Compound & Symmetry & System & Functional & Result \\
\hline
CuBiO$_4$ & Cmmm & biaxially strained by -1% in the (001) plane & r2SCAN & average DOS within approximately ±0.2 eV of the Fermi level 0.382 states/eV per atom; elastic strain energy 1.776 meV/atom; ⟨σ$_∥$⟩ (tension positive) -2.524 GPa \\
MoNb$_4$ & I4/m & biaxially strained by +1% in the (001) plane & HSEsol & average DOS within approximately ±0.2 eV of the Fermi level 0.882 states/eV per atom \\
MoZrTi$_2$N$_4$ & P$\bar{6}$m2 & - & optB88-vdW & average DOS within approximately ±0.2 eV of the Fermi level 0.802 states/eV per atom \\
VWTa$_2$ & P4/mmm & - & HSE06 & average DOS within approximately ±0.2 eV of the Fermi level 0.980 states/eV per atom; mean magnitude of the group velocity on the Fermi surface 5.810 10⁵ m/s \\
Pd$_2$Mo & Cmcm & - & vdW-DF3-opt1 & average DOS within approximately ±0.2 eV of the Fermi level 0.568 states/eV per atom \\
Mo2IrSi3 & P4/mmm & - & HSE03 & average DOS within approximately ±0.2 eV of the Fermi level 0.530 states/eV per atom \\
MgHg3S2Se2 & R3m & - & LDA & average DOS within approximately ±0.2 eV of the Fermi level 0.431 states/eV per atom \\
Cr4Ru & I4/m & +2% biaxial strain in the (001) plane, other dimensions held & r2SCAN & average DOS within approximately ±0.2 eV of the Fermi level 1.121 states/eV per atom; elastic strain energy 19.09 meV/atom; ⟨σ$_∥$⟩ (tension positive) 12.20 GPa \\
InZnPdBa & R3m & - & r2SCAN & average DOS within approximately ±0.2 eV of the Fermi level 0.487 states/eV per atom; mean magnitude of the group velocity on the Fermi surface 5.107 10⁵ m/s \\
Sn2Pb2CGe3 & Pmm2 & - & HSE06 & average DOS within approximately ±0.2 eV of the Fermi level 0.117 states/eV per atom \\
Hf3VN4 & Pmmm & on the lattice of Hf3TiN4 & HSE06 & average DOS within approximately ±0.2 eV of the Fermi level 0.179 states/eV per atom; spin polarisation of the electronic states near the Fermi level -14.59 %; maximum atom-resolved spin moment 2.092 Bohr magnetons \\
Au$_3$Sr$_2$Ge & R$\bar{3}$m & - & HISS & average DOS within approximately ±0.2 eV of the Fermi level 0.346 states/eV per atom \\
RhIr$_3$Fe$_2$Ta$_2$ & Fmmm & - & AM05 & average DOS within approximately ±0.2 eV of the Fermi level 0.878 states/eV per atom; spin polarisation of the electronic states near the Fermi level -17.27 %; maximum atom-resolved spin moment 1.811 Bohr magnetons \\
Sn2Ge4SiC & Fmm2 & +0.8% uniaxial strain along [001] & PBEsol & average DOS within approximately ±0.2 eV of the Fermi level 0.054 states/eV per atom; elastic strain energy 0.385 meV/atom; stress along the uniaxial loading direction (positive for tension) 0.703 GPa \\
ScAgCuCd & F-43m & on the lattice of ScAgCuIn & HSE06 & average DOS within approximately ±0.2 eV of the Fermi level 0.518 states/eV per atom; mean magnitude of the group velocity on the Fermi surface 6.207 10⁵ m/s \\
CaYZn & I4mm & - & rMS-RPBEl & average DOS within approximately ±0.2 eV of the Fermi level 1.005 states/eV per atom; mean magnitude of the group velocity on the Fermi surface 2.615 10⁵ m/s \\
Y3PdAl3Si2 & P-62m & - & r2SCAN & average DOS within approximately ±0.2 eV of the Fermi level 0.370 states/eV per atom \\
TiSn$_2$Se$_6$ & R$\bar{3}$ & - & PBEsol & average DOS within approximately ±0.2 eV of the Fermi level 0.395 states/eV per atom \\
InCu$_4$Sc & F$\bar{4}$3m & under uniaxial strain of +0.8% in the [001] direction & HSE06 & average DOS within approximately ±0.2 eV of the Fermi level 0.071 states/eV per atom; elastic strain energy 0.357 meV/atom; stress along the uniaxial loading direction (positive for tension) 1.018 GPa \\
tungsten monosulfide (WS) & I4$_1$md & - & HSE06 & average DOS within approximately ±0.2 eV of the Fermi level 0.527 states/eV per atom; mean magnitude of the group velocity on the Fermi surface 5.361 10⁵ m/s \\
VCdCu$_2$S$_2$Se$_2$ & Fmm2 & lattice parameters set to Cu$_2$CdSnS$_2$Se$_2$ values & r2SCAN & average DOS within approximately ±0.2 eV of the Fermi level 0.413 states/eV per atom; spin polarisation of the electronic states near the Fermi level 96.08 %; maximum atom-resolved spin moment 1.424 Bohr magnetons \\
ReHfS$_2$Te$_2$ & P3m1 & - & vdW-DF & average DOS within approximately ±0.2 eV of the Fermi level 0.568 states/eV per atom \\
Ti$_2$NbHfC$_4$ & Pmm2 & - & HSE06 & average DOS within approximately ±0.2 eV of the Fermi level 0.170 states/eV per atom \\
Co$_4$Cu$_3$Ge$_2$ & P$\bar{3}$m1 & - & HSE06 & average DOS within approximately ±0.2 eV of the Fermi level 0.272 states/eV per atom; spin polarisation of the electronic states near the Fermi level -22.47 %; maximum atom-resolved spin moment 1.965 Bohr magnetons \\